First-principles data

* clean (0001) surface of ruthenium, C atom (bonded to 3 H and C; one of 9 alike) of intact adsorbed Ta(NtBu)(NEt2)3, adsorbate coverage of 0.63 per nm²: r²SCAN on r²SCAN+rVV10 geometries (remark: a charge-transfer final state, so the main line may lie higher) q<sub>Bader</sub>(C) with the core hole (hole charge included) -1.09 e, Bader electrons gained by the adsorbate upon core-hole creation (overestimates the charge transfer) 0.65
* In-Ga-Zn oxide (amorphous, 5:1:3 metal atomic ratio), In atom (bonded to 5 O; 3.66 Å from the defect) at an O vacancy holding one H (charge +1; as H on metal; the missing O was bonded to 2 In and 2 Zn; nearest metals In at 1.9 Å, Zn at 2.0 Å, Zn at 2.4 Å, In at 2.6 Å and Ga at 3.5 Å): HSE06 on r²SCAN geometries (remark: such values missed their lab check, which had only other elements; a learned potential made the glass) ¹¹⁵In quadrupolar coupling constant C_Q -287 MHz
* α-Al<sub>2</sub>O<sub>3</sub>, F<sub>O</sub>–Ge<sub>Al</sub> complex, ground-state configuration in each charge state: DD-r²SCAN (remark: the pair may not be bound; its two charges lie on unlike sites or axes; not checked against measurements) trap level E<sub>t</sub> − E<sub>v</sub> (2+/0) 5.94 eV, pressure coefficient of ε(+2/0) − E<sub>V</sub> 22 meV/GPa, rate of change with pressure of E<sub>C</sub> − E<sub>T</sub> for the (+2/0) level 28 meV/GPa
* (111) face of bare gold, ordered monolayer of the carboxylic acid C12H24O3 (R-COOH → RCOO* + ½ H2, R = 11-hydroxyundecyl), 5.49 molecules per square nanometre, with 2 in the computational cell: rev-vdW-DF2 (remark: this kind of calculation missed its lab check; such tilts were far too large; without the herringbone reconstruction) average inclination of the tails to the substrate normal 29.5 °